formula, case, functional, remark, energy per atom relative to the bulk metal [eV]
"cobalt cluster (3 atoms) on SiO2 (α-cristobalite, (101) surface, 4.9 NH2 per nm²)", "most stable configuration found, no reaction with the surface", r²SCAN+rVV10, "this method missed its lab check; may include a change of the surface itself; the surface is metastable, as it has a lower form; the flat form isn't level; the reference is hcp Co, though this method puts fcc lower", 2.76